Relaxed structures from a DFT study of Re on Al's site in GaAl7N8 (Cm)

They can include metastable forms and reference structures, such as a clean host or a free molecule. Learned potentials proposed many of the starting structures, and made any amorphous part.

A periodic cell (Al27Ga4N32Re, charge -1, net moment 5 μB), relaxed in HSE06:
64
Lattice="-5.0094 -6.2314 -5.3961 5.0094 -6.2314 5.3961 -5.0098 -6.2314 5.3975" pbc="T T T"
Al -5 -7.782 -2.708
N -4.38 -9.36 -1.869
Al -2.488 -9.343 -1.828
Al -2.454 -6.241 -1.803
Al -2.429 -3.107 -1.8
N -4.296 -6.394 -1.711
N -6.939 -9.33 -0.02
Ga -5.003 -9.326 -0.036
N -1.908 -9.345 -0.024
Al -4.993 -6.23 -0.005
N -1.928 -6.229 0.016
Ga 0.005 -6.234 0.006
N -1.879 -3.116 0.021
Al -7.454 -10.908 0.885
N -4.435 -10.931 0.867
Al -2.548 -10.9 0.857
N -4.386 -7.768 0.927
Al -2.498 -7.794 0.899
N 0.625 -7.82 0.909
Al -2.494 -4.67 0.903
N 0.63 -4.643 0.91
N 0.626 -1.587 0.908
N -6.885 -14.029 2.678
Al -5.001 -14.025 2.686
N -1.901 -14.029 2.698
N -6.864 -10.908 2.694
Al -4.949 -10.907 2.687
N -2.221 -10.893 2.684
Re -0.138 -10.925 2.7
Al -5.003 -7.778 2.69
N -1.899 -7.788 2.698
Al 0.009 -7.801 2.689
N -1.894 -4.668 2.698
Al 0.007 -4.672 2.686
N -4.38 -6.236 3.538
N -4.414 -15.571 3.574
Al -2.514 -15.58 3.588
N -4.417 -12.489 3.572
Al -2.526 -12.484 3.598
N -4.453 -9.32 3.608
Al -2.555 -9.318 3.598
N 0.737 -9.202 3.637
Al -2.488 -6.228 3.589
N 0.595 -6.219 3.566
Al 2.495 -6.235 3.566
Al -5.001 -15.579 5.388
N -1.903 -12.469 5.392
Al -4.998 -9.343 5.406
N -1.953 -9.34 5.387
Ga 0.006 -9.35 5.384
N -1.88 -6.249 5.379
Al 0.013 -6.244 5.367
N 3.049 -6.231 5.368
N -4.288 -17.105 6.136
Al -2.493 -14.023 6.294
Al -2.488 -10.907 6.285
N 0.624 -10.933 6.319
Al -2.492 -7.781 6.293
Al 2.511 -7.787 6.294
N 0.624 -7.747 6.319
N -1.877 -14.004 8.076
N -1.889 -10.909 8.081
Al 0.013 -10.907 8.095
Ga -0.001 -12.461 10.783

A periodic cell (Al27Ga4N32Re, charge -2), relaxed in HSE06 with forces of up to 0.19 eV/Å left:
64
Lattice="-5.0094 -6.2314 -5.3961 5.0094 -6.2314 5.3961 -5.0098 -6.2314 5.3975" pbc="T T T"
Al -5.03 -7.706 -2.711
N -4.416 -9.336 -1.876
Al -2.537 -9.323 -1.834
Al -2.559 -6.201 -1.797
Al -2.507 -3.143 -1.786
N -4.426 -6.275 -1.698
N -1.99 -9.282 -0.051
N -6.868 -9.302 -0.009
Ga -4.93 -9.317 -0.015
Al -0.09 -9.263 0.009
N -1.965 -6.216 0.017
Ga -0.019 -6.214 0
N -1.911 -3.139 0.028
Al -0.008 -3.141 0.01
Ga -0.128 -12.532 0.109
Al -7.237 -10.901 0.907
N -4.367 -10.932 0.903
Al -2.337 -10.911 0.942
Al -2.532 -7.77 0.923
N 0.617 -7.772 0.907
Al -2.53 -4.676 0.933
N 0.6 -4.651 0.93
N 0.629 -1.667 0.918
N -4.405 -7.74 0.974
Re 0.138 -10.917 2.098
N -6.927 -13.989 2.702
Al -5.031 -14.003 2.708
N -1.927 -14.036 2.707
N -6.809 -10.908 2.742
Al -4.903 -10.907 2.71
Al -0.026 -7.882 2.686
Al -5.021 -7.787 2.743
N -1.929 -7.786 2.717
N -1.935 -4.673 2.73
Al -0.028 -4.674 2.703
N -2.021 -10.907 2.782
N 0.556 -6.25 3.548
Al -2.534 -15.573 3.627
N -4.454 -15.545 3.603
N -4.381 -12.481 3.583
Al -2.472 -12.466 3.618
Al -2.503 -9.353 3.617
N -4.416 -9.334 3.627
N 0.636 -9.335 3.634
Al 2.445 -6.256 3.558
N -4.429 -6.242 3.635
Al -2.518 -6.234 3.64
N 2.919 -6.306 5.341
N -1.915 -12.463 5.436
Al -0.012 -12.452 5.428
Ga -0.015 -9.376 5.402
N -1.959 -9.348 5.426
N -1.825 -6.262 5.397
Al 0.083 -6.253 5.378
N -4.031 -16.992 5.945
Al -2.498 -14.027 6.308
Al -2.516 -10.907 6.311
Al -2.501 -7.778 6.307
N 0.59 -7.781 6.344
Al 2.463 -7.823 6.316
N 0.593 -10.941 6.38
N -1.91 -14.041 8.1
N -1.923 -10.909 8.11
Al -0.017 -10.909 8.159

A periodic cell (Al27Ga4N32Re, charge -3, net moment 1 μB), relaxed in HSE06 with forces of up to 0.14 eV/Å left:
64
Lattice="-5.0094 -6.2314 -5.3961 5.0094 -6.2314 5.3961 -5.0098 -6.2314 5.3975" pbc="T T T"
Al -5.047 -7.798 -2.687
Al -2.238 -3.128 -1.85
N -4.41 -9.376 -1.848
Al -2.518 -9.347 -1.791
N -4.477 -6.326 -1.756
Al -2.596 -6.186 -1.815
N -6.905 -12.472 0.022
Ga -0.027 -12.474 0.026
N -6.973 -9.35 0.017
N -1.935 -9.353 0.003
Ga -5.031 -9.346 -0.002
N -2.008 -6.185 -0.031
N -1.869 -3.121 0.008
Al -0.023 -9.346 0.055
N 0.625 -10.917 0.809
N 0.477 -7.68 0.756
N -4.375 -10.958 0.855
Al -2.476 -10.919 0.928
N -4.379 -7.777 0.897
Al -2.511 -7.768 0.869
Al -2.555 -4.66 0.907
N 0.58 -4.648 0.921
N 0.593 -1.588 0.942
Al -7.542 -10.891 0.952
N 1.303 -9.059 2.509
Al -0.094 -7.822 2.584
N -1.934 -14.07 2.7
N -6.935 -14.01 2.729
Al -5.028 -14.043 2.679
N -6.754 -10.979 2.685
N -1.999 -10.978 2.717
Al -4.883 -10.928 2.66
Al -4.867 -7.766 2.703
N -1.998 -7.71 2.672
N -1.909 -4.656 2.711
Al -0.016 -4.7 2.695
Re 0.156 -10.404 2.968
N -4.362 -12.493 3.502
N -4.453 -15.578 3.61
Al -2.551 -15.586 3.626
Al -2.47 -12.504 3.637
N -4.364 -9.356 3.596
Al -2.335 -9.367 3.602
N 0.576 -6.285 3.564
Al 2.505 -6.268 3.603
N -4.365 -6.22 3.612
Al -2.505 -6.197 3.628
Ga -5.076 -12.383 5.282
Ga -0.051 -9.494 5.269
Al -0.041 -12.458 5.41
Al -4.946 -9.341 5.396
Al 0.004 -6.283 5.38
N 3.027 -6.259 5.409
N -1.954 -12.517 5.465
N -2.062 -9.358 5.492
Al -2.532 -10.945 6.329
Al -2.521 -7.786 6.331
N 0.585 -7.829 6.283
Al 2.475 -7.823 6.298
N 0.589 -10.994 6.437
Al -2.645 -14.127 6.475
N -1.689 -13.93 8.142
N -1.934 -10.916 8.139
Al -0.027 -10.922 8.16

A periodic cell (Al27Ga4N32Re, charge -4), relaxed in HSE06 with forces of up to 0.38 eV/Å left:
64
Lattice="-5.0094 -6.2314 -5.3961 5.0094 -6.2314 5.3961 -5.0098 -6.2314 5.3975" pbc="T T T"
Al -5.045 -7.804 -2.691
N -4.404 -9.385 -1.856
Al -2.515 -9.343 -1.79
N -4.46 -6.356 -1.751
Al -2.596 -6.176 -1.811
Al -2.305 -3.14 -1.838
N -6.919 -12.447 0.036
N -6.955 -9.341 -0.009
Ga -5.026 -9.335 -0.008
N -1.94 -9.348 0.004
N -2.013 -6.174 -0.027
N -1.866 -3.112 0.017
Al -0.022 -9.34 0.079
N -4.378 -10.95 0.847
N 0.584 -10.938 0.805
N 0.448 -7.66 0.755
Al -2.481 -10.923 0.917
N -4.382 -7.764 0.897
Al -2.509 -7.758 0.88
Al -2.558 -4.652 0.909
N 0.584 -4.64 0.923
N 0.593 -1.591 0.942
Al -7.587 -10.821 0.996
N 1.361 -9.107 2.341
Al -0.064 -7.882 2.614
N -1.932 -14.069 2.699
N -6.933 -14.007 2.736
Al -5.028 -14.041 2.687
N -6.736 -10.977 2.699
N -2.041 -10.995 2.693
Al -4.865 -10.918 2.664
Al -4.869 -7.776 2.705
N -1.99 -7.707 2.676
N -1.904 -4.659 2.713
Al -0.012 -4.715 2.696
Re 0.162 -10.426 2.962
N -4.365 -12.493 3.509
N -4.449 -15.578 3.622
Al -2.545 -15.587 3.623
Al -2.472 -12.501 3.639
N -4.346 -9.352 3.6
Al -2.274 -9.386 3.603
N 0.582 -6.299 3.571
Al 2.506 -6.274 3.6
N -4.364 -6.225 3.611
Al -2.501 -6.201 3.637
Ga -0.04 -9.511 5.223
Ga -5.085 -12.369 5.284
Al -0.044 -12.423 5.395
Al -4.941 -9.338 5.386
Al -0.01 -6.278 5.39
N 3.021 -6.264 5.401
Ga 4.972 -6.258 5.417
N -1.961 -12.518 5.471
N -2.062 -9.345 5.506
Al -2.526 -10.938 6.326
Al -2.518 -7.771 6.334
N 0.583 -7.812 6.302
Al 2.465 -7.817 6.302
Al -2.665 -14.152 6.483
N 0.597 -10.987 6.458
N -1.932 -10.916 8.144
N -1.691 -13.938 8.157
Al -0.024 -10.922 8.169

A periodic cell (Al27Ga4N32Re, net moment 2 μB), relaxed in HSE06:
64
Lattice="-5.0094 -6.2314 -5.3961 5.0094 -6.2314 5.3961 -5.0098 -6.2314 5.3975" pbc="T T T"
Al -5.035 -7.866 -2.723
N -4.382 -9.382 -1.853
Al -2.49 -9.358 -1.821
Al -2.457 -6.3 -1.776
N -4.364 -6.469 -1.667
N -6.943 -9.331 -0.019
Ga -4.999 -9.34 -0.015
N -1.923 -9.334 -0.016
N -1.933 -6.232 0.01
N -1.893 -3.11 -0.002
Al -7.508 -10.897 0.847
N 0.638 -10.802 0.763
N -4.401 -10.93 0.916
Al -2.485 -10.9 0.905
N -4.395 -7.776 0.946
Al -2.51 -7.791 0.905
N 0.612 -7.798 0.896
Al -2.502 -4.666 0.891
N 0.617 -4.631 0.908
N 0.612 -1.574 0.905
N -6.889 -14.036 2.679
Al -4.993 -14.015 2.668
N -1.912 -14.031 2.688
N -7.013 -10.918 2.698
Al -5.03 -10.904 2.687
N -1.883 -10.914 2.694
Al -4.996 -7.788 2.709
N -1.91 -7.788 2.692
Al -0.02 -7.741 2.664
N -1.905 -4.668 2.688
Al -0.005 -4.676 2.683
Re 0.264 -11.059 2.782
N -4.4 -12.453 3.541
N -4.384 -6.224 3.547
N -4.418 -15.558 3.561
Al -2.52 -15.578 3.583
Al -2.485 -12.459 3.583
N -4.421 -9.356 3.588
Al -2.492 -9.36 3.578
Al 2.531 -9.301 3.602
N 0.658 -9.192 3.56
Al -2.492 -6.229 3.584
N 0.594 -6.207 3.576
Al 2.497 -6.223 3.573
Al -5.033 -15.526 5.351
N -1.92 -12.465 5.397
Ga -4.997 -12.445 5.384
Al -4.997 -9.341 5.386
N -1.957 -9.34 5.384
Ga -0.013 -9.337 5.37
N -1.894 -6.229 5.383
Al 0.014 -6.224 5.377
N 3.049 -6.226 5.377
Ga 4.993 -6.211 5.377
Al -0.027 -12.486 5.465
Al -2.505 -14.02 6.295
Al -2.5 -10.9 6.29
N 0.612 -10.928 6.301
Al -2.5 -7.776 6.287
Al 2.505 -7.785 6.287
N 0.617 -7.75 6.294
N -1.879 -14.004 8.083
N -1.89 -10.908 8.081
Al 0.008 -10.896 8.089

A periodic cell (Al27Ga4N32Re), relaxed in HSE06 with forces of up to 0.31 eV/Å left:
64
Lattice="-5.0094 -6.2314 -5.3961 5.0094 -6.2314 5.3961 -5.0098 -6.2314 5.3975" pbc="T T T"
Al -5.035 -7.836 -2.709
N -4.387 -9.367 -1.851
Al -2.493 -9.349 -1.821
Al -2.508 -6.269 -1.791
Al -2.462 -3.07 -1.781
N -4.384 -6.394 -1.712
N -6.948 -9.336 -0.021
Ga -5.002 -9.35 -0.015
N -1.921 -9.342 -0.018
N -1.94 -6.23 0.001
N -1.881 -3.118 0.01
N 0.648 -10.876 0.721
Al -7.494 -10.909 0.845
N -4.397 -10.934 0.917
Al -2.481 -10.901 0.913
N -4.394 -7.777 0.925
Al -2.505 -7.792 0.897
N 0.605 -7.83 0.913
Al -2.506 -4.67 0.892
N 0.614 -4.649 0.914
N 0.605 -1.579 0.911
N -6.896 -14.022 2.684
Al -4.999 -14.004 2.685
N -1.912 -14.028 2.689
N -6.994 -10.903 2.691
Al -5.025 -10.905 2.691
N -1.855 -10.901 2.688
Re 0.372 -10.907 2.695
Al -4.996 -7.796 2.692
N -1.912 -7.788 2.691
Al -0.027 -7.74 2.689
N -1.91 -4.669 2.692
Al -0.01 -4.67 2.685
N -4.387 -6.239 3.536
N -4.42 -15.565 3.56
Al -2.52 -15.576 3.58
N -4.386 -12.452 3.552
Al -2.462 -12.444 3.576
N -4.418 -9.355 3.589
Al -2.489 -9.366 3.572
N 0.669 -9.185 3.647
Al -2.494 -6.232 3.587
N 0.59 -6.206 3.579
Al 2.489 -6.225 3.573
Al -5.039 -15.552 5.339
Ga -5.006 -12.461 5.387
N -1.92 -12.467 5.398
Al -0.025 -12.489 5.435
Al -4.99 -9.352 5.394
N -1.976 -9.346 5.393
Ga -0.041 -9.327 5.43
N -1.884 -6.243 5.382
Al 0.02 -6.23 5.384
N 3.033 -6.237 5.375
Al -2.507 -14.027 6.294
Al -2.507 -10.91 6.296
N 0.604 -10.934 6.299
Al -2.51 -7.777 6.293
Al 2.504 -7.795 6.292
N 0.615 -7.75 6.315
N -1.882 -14.004 8.081
N -1.894 -10.907 8.086
Al 0.003 -10.907 8.086
Ga -0.042 -12.491 10.741

A periodic cell (Al27Ga4N32Re, charge -1, net moment 1 μB), relaxed in HSE06:
64
Lattice="-5.0094 -6.2314 -5.3961 5.0094 -6.2314 5.3961 -5.0098 -6.2314 5.3975" pbc="T T T"
Al -5.041 -7.854 -2.705
N -4.388 -9.392 -1.858
Al -2.497 -9.347 -1.821
Al -2.534 -6.281 -1.784
N -4.38 -6.518 -1.639
N -6.942 -9.332 -0.019
Ga -4.997 -9.342 -0.017
N -1.927 -9.331 -0.018
N -1.932 -6.227 0.004
N -1.887 -3.114 0.002
Al -7.529 -10.901 0.853
N -4.389 -10.93 0.917
Al -2.465 -10.9 0.922
Al -2.514 -7.785 0.898
N 0.61 -7.805 0.897
Al -2.512 -4.669 0.882
N 0.613 -4.636 0.91
N 0.603 -1.578 0.909
N -4.397 -7.782 0.951
N -6.892 -14.024 2.682
Al -5 -13.998 2.678
N -1.919 -14.038 2.686
Re 0.44 -10.992 2.741
N -6.981 -10.907 2.693
Al -5.031 -10.907 2.689
N -1.843 -10.917 2.695
Al -4.998 -7.801 2.705
N -1.913 -7.787 2.688
Al -0.022 -7.75 2.671
N -1.917 -4.668 2.687
Al -0.015 -4.676 2.68
N -4.379 -12.45 3.547
N -4.388 -6.237 3.532
N -4.426 -15.55 3.552
Al -2.53 -15.577 3.585
Al -2.451 -12.444 3.576
N -4.41 -9.36 3.592
Al -2.47 -9.377 3.569
Al 2.509 -9.31 3.604
N 0.666 -9.126 3.636
Al -2.497 -6.232 3.585
N 0.586 -6.199 3.573
Al 2.487 -6.228 3.571
Al -5.036 -15.537 5.35
N -1.927 -12.464 5.407
Al -0.031 -12.493 5.445
Ga -5.002 -12.449 5.377
Al -4.995 -9.344 5.388
N -1.972 -9.338 5.395
Ga -0.026 -9.331 5.392
N -1.888 -6.233 5.38
Al 0.017 -6.222 5.379
N 3.034 -6.235 5.374
N -4.364 -17.066 6.062
Al -2.508 -14.026 6.297
Al -2.506 -10.902 6.294
N 0.603 -10.933 6.306
Al -2.51 -7.767 6.296
Al 2.497 -7.791 6.289
N 0.612 -7.74 6.311
N -1.881 -14.008 8.083
N -1.894 -10.907 8.086
Al 0.004 -10.899 8.091
Ga -0.031 -12.46 10.758

A periodic cell (Al27Ga4N32Re, charge -1, net moment 3 μB), relaxed in HSE06:
64
Lattice="-5.0094 -6.2314 -5.3961 5.0094 -6.2314 5.3961 -5.0098 -6.2314 5.3975" pbc="T T T"
Al -5.013 -7.762 -2.724
N -4.39 -9.351 -1.869
Al -2.502 -9.345 -1.828
Al -2.469 -6.279 -1.772
N -4.323 -6.444 -1.595
Ga -0.019 -12.455 0.027
N -6.936 -9.324 -0.025
Ga -4.995 -9.321 -0.031
N -1.924 -9.334 -0.024
N -1.921 -6.23 0.023
N -1.884 -3.12 0.006
Al -7.486 -10.897 0.844
N -4.421 -10.927 0.893
Al -2.514 -10.906 0.882
Al -2.508 -7.791 0.91
N 0.618 -7.801 0.908
Al -2.5 -4.668 0.903
N 0.625 -4.638 0.916
N 0.634 -1.607 0.892
N -4.392 -7.778 0.965
Re 0.127 -11.115 2.624
N -6.888 -14.026 2.681
Al -4.996 -14.006 2.672
N -1.911 -14.033 2.687
N -6.971 -10.922 2.687
Al -5.014 -10.907 2.681
N -1.999 -10.906 2.668
Al -5.002 -7.794 2.72
N -1.9 -7.792 2.697
Al 0.001 -7.785 2.693
N -1.905 -4.67 2.699
Al -0.003 -4.662 2.687
Al -2.516 -15.572 3.58
N -4.417 -15.546 3.554
N -4.402 -12.457 3.555
Al -2.484 -12.461 3.571
N -4.426 -9.358 3.596
Al -2.498 -9.357 3.579
Al 2.517 -9.325 3.602
N 0.684 -9.197 3.628
N -4.389 -6.237 3.558
Al -2.498 -6.235 3.588
N 0.591 -6.204 3.566
Al 2.492 -6.233 3.566
Al -5.029 -15.513 5.341
N -1.914 -12.463 5.397
Ga -4.993 -12.448 5.397
Al -4.994 -9.353 5.392
Ga -0.001 -9.35 5.374
N -1.95 -9.347 5.386
N -1.886 -6.237 5.378
Al 0.017 -6.233 5.367
N 3.036 -6.234 5.363
Al -0.009 -12.47 5.472
N -4.335 -17.019 6.074
Al -2.5 -14.021 6.294
Al -2.495 -10.901 6.291
N 0.62 -10.925 6.336
Al -2.493 -7.781 6.287
Al 2.503 -7.788 6.287
N 0.616 -7.741 6.31
N -1.883 -14.013 8.081
N -1.892 -10.906 8.086
Al 0.009 -10.902 8.111

A periodic cell (Al27Ga4N32Re, charge +1, net moment 3 μB), relaxed in HSE06:
64
Lattice="-5.0094 -6.2314 -5.3961 5.0094 -6.2314 5.3961 -5.0098 -6.2314 5.3975" pbc="T T T"
Al -5.035 -7.86 -2.705
N -4.384 -9.371 -1.837
Al -2.492 -9.357 -1.811
Al -2.477 -6.277 -1.78
Al -2.438 -3.08 -1.79
N -4.417 -6.364 -1.717
N -6.955 -9.333 -0.011
Ga -5.009 -9.34 -0.007
N -1.915 -9.344 -0.002
N -1.955 -6.233 0.009
Ga -0.007 -6.214 -0.001
N -1.901 -3.11 0.007
Al 0.005 -3.114 0.007
N 0.641 -10.821 0.817
Al -7.47 -10.897 0.864
N -4.413 -10.933 0.925
Al -2.523 -10.899 0.876
N -4.397 -7.774 0.941
Al -2.51 -7.794 0.909
N 0.61 -7.801 0.906
Al -2.505 -4.668 0.904
N 0.609 -4.636 0.919
N 0.606 -1.573 0.92
N -6.91 -14.027 2.693
Al -5.011 -14.018 2.684
N -1.913 -14.032 2.699
N -6.983 -10.917 2.704
Al -5.032 -10.911 2.7
N -1.921 -10.935 2.711
Re 0.078 -10.939 2.725
Al -5.002 -7.787 2.706
N -1.906 -7.799 2.702
Al -0.016 -7.742 2.667
N -1.905 -4.671 2.696
Al -0.005 -4.676 2.696
N -4.424 -15.566 3.574
Al -2.523 -15.586 3.587
N -4.41 -12.461 3.555
Al -2.522 -12.505 3.62
N -4.433 -9.355 3.598
Al -2.531 -9.331 3.603
N 0.662 -9.247 3.562
N -4.384 -6.225 3.552
Al -2.489 -6.228 3.589
N 0.591 -6.221 3.59
Al 2.494 -6.223 3.582
Al -5.027 -15.523 5.358
N -1.919 -12.465 5.406
N -1.959 -9.344 5.39
Ga -0.018 -9.337 5.419
N -1.903 -6.232 5.391
Al 0.004 -6.23 5.386
N 3.051 -6.226 5.391
Al -0.026 -12.485 5.461
Al -2.507 -14.02 6.305
Al -2.51 -10.905 6.302
N 0.608 -10.932 6.305
Al -2.507 -7.779 6.298
N 0.611 -7.751 6.306
Al 2.502 -7.787 6.299
N -1.888 -14.005 8.094
N -1.897 -10.909 8.09
Al 0 -10.9 8.093
Ga -0.018 -12.475 10.759

A periodic cell (Al27Ga4N32Re, charge +1, net moment 1 μB), relaxed in HSE06 with forces of up to 0.16 eV/Å left:
64
Lattice="-5.0094 -6.2314 -5.3961 5.0094 -6.2314 5.3961 -5.0098 -6.2314 5.3975" pbc="T T T"
Al -5.046 -7.869 -2.721
N -4.389 -9.366 -1.839
Al -2.495 -9.357 -1.81
Al -2.459 -6.281 -1.779
Al -2.448 -3.069 -1.778
N -4.403 -6.357 -1.737
N -6.959 -9.336 -0.01
Ga -5.012 -9.347 -0.008
N -1.924 -9.344 -0.005
N -1.951 -6.231 0.009
N -1.897 -3.112 0.011
N 0.629 -10.858 0.818
Al -7.483 -10.905 0.854
N -4.411 -10.933 0.924
Al -2.504 -10.904 0.9
N -4.4 -7.774 0.931
Al -2.511 -7.795 0.906
N 0.599 -7.816 0.912
Al -2.508 -4.667 0.904
N 0.605 -4.64 0.921
N 0.603 -1.574 0.916
N -6.903 -14.029 2.691
Al -5.001 -14.017 2.688
N -1.917 -14.025 2.698
N -7.006 -10.911 2.703
Al -5.035 -10.905 2.696
N -1.87 -10.905 2.698
Al -5.001 -7.788 2.703
N -1.918 -7.793 2.699
Al -0.036 -7.73 2.677
N -1.911 -4.668 2.698
Al -0.011 -4.674 2.695
Re 0.224 -10.938 2.752
N -4.424 -15.571 3.583
Al -2.523 -15.58 3.589
N -4.404 -12.454 3.553
Al -2.501 -12.465 3.597
N -4.432 -9.355 3.594
Al -2.515 -9.351 3.594
N 0.649 -9.234 3.594
N -4.389 -6.227 3.551
Al -2.496 -6.229 3.59
N 0.588 -6.219 3.588
Al 2.489 -6.222 3.579
Al -5.045 -15.54 5.357
Ga -5.01 -12.451 5.396
N -1.921 -12.465 5.401
Al -5.001 -9.349 5.4
N -1.972 -9.344 5.396
Ga -0.04 -9.33 5.434
Ga 4.969 -6.253 5.354
N -1.899 -6.235 5.39
Al 0.008 -6.23 5.388
N 3.037 -6.232 5.386
Al -0.033 -12.487 5.47
Al -2.514 -14.021 6.302
Al -2.515 -10.908 6.302
N 0.601 -10.932 6.303
Al -2.51 -7.778 6.297
N 0.609 -7.754 6.31
Al 2.498 -7.789 6.3
N -1.889 -14.004 8.09
N -1.9 -10.907 8.089
Al -0.004 -10.901 8.095

A periodic cell (Al27Ga4N32Re, charge +4), relaxed in DD-RSH-CAM with forces of up to 0.22 eV/Å left:
64
Lattice="-5.0094 -6.2314 -5.3961 5.0094 -6.2314 5.3961 -5.0098 -6.2314 5.3975" pbc="T T T"
Al -5.046 -7.899 -2.749
Al -7.525 -9.372 -1.806
N -4.38 -9.343 -1.828
Al -2.488 -9.349 -1.823
N -4.431 -6.172 -1.839
Al -2.365 -6.244 -1.796
Al -2.34 -3.104 -1.789
N -6.981 -9.35 -0.001
Ga -5.019 -9.337 -0.01
N -1.901 -9.342 -0.003
N -1.962 -6.232 -0.002
Ga -0.002 -6.207 0.008
N -1.906 -3.113 0.005
Al 0.007 -3.141 0.012
Al -2.551 -10.897 0.765
Al -7.365 -10.911 0.892
N -4.399 -10.935 0.919
N -4.398 -7.763 0.913
Al -2.513 -7.787 0.898
N 0.613 -7.819 0.921
Al -2.492 -4.671 0.914
N 0.609 -4.644 0.93
N 0.616 -1.591 0.919
N 0.589 -10.873 0.991
Al -0.038 -7.684 2.647
N -6.904 -14.014 2.7
Al -4.999 -14.018 2.695
N -1.899 -14.028 2.699
N -6.909 -10.907 2.703
Al -4.981 -10.906 2.696
N -1.782 -10.895 2.697
Re 0.026 -10.896 2.697
Al -5.003 -7.786 2.686
N -1.902 -7.787 2.697
N -1.894 -4.668 2.698
Al 0 -4.671 2.707
N 0.599 -9.403 3.522
N -4.416 -15.579 3.592
N -4.382 -12.457 3.558
N -4.419 -9.349 3.595
N -4.381 -6.229 3.554
Al -2.485 -6.206 3.593
N 0.595 -6.236 3.603
Al 2.492 -6.228 3.57
Al -2.534 -12.58 3.665
Al -2.561 -9.227 3.657
Al -5.043 -15.474 5.331
Ga -5.062 -6.359 5.311
N -1.903 -12.466 5.405
N -1.961 -9.346 5.4
N -1.911 -6.232 5.398
Al 0.002 -6.24 5.39
N 3.052 -6.235 5.391
Al -0.034 -12.464 5.518
Ga -0.054 -9.345 5.543
Al -2.505 -14.032 6.314
Al -2.522 -10.91 6.317
N 0.617 -10.936 6.323
Al -2.502 -7.772 6.312
N 0.614 -7.755 6.31
Al 2.497 -7.798 6.298
N -1.9 -14.02 8.1
N -1.9 -10.91 8.095
Al -0.009 -10.906 8.114

A periodic cell (Al27Ga4N32Re, charge +3, net moment 1 μB), relaxed in DD-RSH-CAM with forces of up to 0.14 eV/Å left:
64
Lattice="-5.0094 -6.2314 -5.3961 5.0094 -6.2314 5.3961 -5.0098 -6.2314 5.3975" pbc="T T T"
Al -5.045 -7.884 -2.741
Al -2.494 -9.353 -1.816
N -4.387 -9.349 -1.833
Al -2.406 -6.252 -1.794
N -4.459 -6.23 -1.811
Al -2.384 -3.098 -1.79
N -6.978 -9.347 -0.004
Ga -5.021 -9.342 -0.008
N -1.912 -9.346 -0.001
N -1.967 -6.234 -0.003
Ga -0.006 -6.212 0.001
N -1.907 -3.113 0.005
Al 0.003 -3.132 0.006
Al -2.539 -10.904 0.818
Al -7.413 -10.91 0.884
N -4.404 -10.936 0.922
N 0.62 -10.843 0.946
N -4.403 -7.764 0.918
Al -2.517 -7.791 0.901
N 0.604 -7.815 0.915
Al -2.498 -4.67 0.91
N 0.605 -4.641 0.924
N 0.611 -1.586 0.914
N -6.912 -14.017 2.699
Al -5.005 -14.018 2.692
N -1.907 -14.028 2.697
N -6.936 -10.912 2.704
Al -5.002 -10.907 2.695
N -1.83 -10.9 2.699
Re 0.047 -10.907 2.706
Al -5.006 -7.786 2.692
N -1.911 -7.793 2.697
Al -0.038 -7.704 2.656
N -1.901 -4.67 2.697
Al -0.005 -4.671 2.701
N 0.626 -9.347 3.511
N -4.422 -15.576 3.588
Al -2.52 -15.596 3.589
N -4.389 -12.457 3.552
Al -2.527 -12.543 3.642
N -4.425 -9.351 3.592
Al -2.55 -9.275 3.636
N -4.386 -6.224 3.554
Al -2.49 -6.216 3.59
N 0.59 -6.231 3.597
Al 2.49 -6.226 3.575
Al -5.044 -15.5 5.342
Ga -5.051 -6.318 5.33
N -1.911 -12.465 5.403
N -1.961 -9.345 5.397
N -1.909 -6.234 5.394
Al -0.001 -6.235 5.389
N 3.051 -6.232 5.39
Al -0.033 -12.469 5.497
Ga -0.043 -9.341 5.5
Al -2.512 -14.029 6.308
Al -2.522 -10.909 6.311
N 0.611 -10.933 6.313
Al -2.506 -7.776 6.305
N 0.611 -7.755 6.306
Al 2.498 -7.795 6.296
N -1.902 -14.016 8.097
N -1.903 -10.909 8.093
Al -0.01 -10.903 8.104

A periodic cell (Al27Ga4N32Re, charge +2, net moment 2 μB), relaxed in DD-RSH-CAM with forces of up to 0.10 eV/Å left:
64
Lattice="-5.0094 -6.2314 -5.3961 5.0094 -6.2314 5.3961 -5.0098 -6.2314 5.3975" pbc="T T T"
Al -5.03 -7.86 -2.719
N -4.381 -9.353 -1.833
Al -2.487 -9.354 -1.812
N -4.406 -6.268 -1.78
Al -2.438 -6.262 -1.786
Al -2.411 -3.087 -1.783
N -6.967 -9.344 -0.006
Ga -5.012 -9.345 -0.005
N -1.907 -9.347 0
N -1.953 -6.234 0.006
Ga 0.001 -6.219 0.004
N -1.899 -3.113 0.01
Al 0.01 -3.126 0.01
Al -7.439 -10.908 0.874
N -4.404 -10.935 0.928
Al -2.525 -10.901 0.856
N 0.621 -10.874 0.878
N -4.394 -7.768 0.923
Al -2.505 -7.792 0.905
N 0.61 -7.822 0.92
Al -2.497 -4.671 0.91
N 0.612 -4.643 0.926
N 0.611 -1.585 0.921
N -6.902 -14.023 2.698
Al -5 -14.016 2.697
N -1.901 -14.024 2.701
N -6.961 -10.909 2.704
Al -5.014 -10.908 2.701
N -1.868 -10.901 2.7
Re 0.09 -10.896 2.7
Al -5.002 -7.788 2.695
N -1.902 -7.794 2.701
Al -0.022 -7.722 2.675
N -1.898 -4.67 2.7
Al 0.001 -4.671 2.701
N -4.381 -6.231 3.549
N -4.415 -15.577 3.586
Al -2.513 -15.587 3.588
N -4.389 -12.457 3.557
Al -2.509 -12.504 3.62
N -4.426 -9.352 3.595
Al -2.536 -9.305 3.616
N 0.636 -9.306 3.58
Al -2.486 -6.223 3.591
N 0.595 -6.226 3.6
Al 2.495 -6.223 3.581
Ga -5.042 -6.294 5.34
Al -5.029 -15.522 5.35
N -1.907 -12.465 5.401
N -1.964 -9.346 5.397
N -1.902 -6.235 5.395
Al 0.007 -6.233 5.395
N 3.048 -6.232 5.391
Al -0.02 -12.476 5.47
Ga -0.033 -9.334 5.475
Al -2.505 -14.025 6.305
Al -2.512 -10.909 6.309
N 0.613 -10.936 6.311
Al -2.504 -7.78 6.305
N 0.616 -7.751 6.317
Al 2.504 -7.792 6.302
N -1.894 -14.011 8.097
N -1.895 -10.909 8.094
Al 0 -10.906 8.098
